First-principles data

Formula, Space group, Theory, Average volume per atom [Å³/atom]
BaF4O2U, C2/m, r2SCAN, 16.3
La2N3Rh, Immm, r2SCAN+rVV10, 15.3
BeIr2Li, Fm-3m, PBE, 11.4
Nb2Bi, P4/nmm, r2SCAN, 23.0
FeMn2P2, P-4m2, r2SCAN, 13.1
As4Ba3CuNb, P2_1/m, HSE06, 30.8
CoSbTe, P2_1/c, r2SCAN, 20.9
S3O8, Cm, r2SCAN+rVV10, 14.8
NaO4RbS, I-4, r2SCAN+rVV10, 16.9
AlO4RbTi, C2, r2SCAN, 18.6
HSiY, Cmcm, r2SCAN, 15.1
F6LiRb2Y, Fm-3m, HSE06, 15.9
KNa2VO4, P21/m, r2SCAN, 15.2
HgPbPd, F-43m, r2SCAN, 23.7
CoScTe, F-43m, r2SCAN+rVV10, 18.0
Bi2NaRb, P4/mmm, r2SCAN+rVV10, 31.5